Computed values

* amorphous InGaZnO$_4$ with 6.9 OH groups/nm², surface O atom (bonded to Zn and Ga, and to O of the adsorbate; 0.5 Å below the adsorbate-free surface's top heavy atom) beside adsorbed atomic O, adsorbate coverage of 0.86 per nm²: r2SCAN+rVV10 (remark: one small patch, and a learned potential made the glass; the surface is metastable, as it has a lower form; a bond of the surface opens) d(O–Zn) 1.91 Å, d(O–Ga) 1.97 Å, length of the O–O bond to the adsorbate 1.49 Å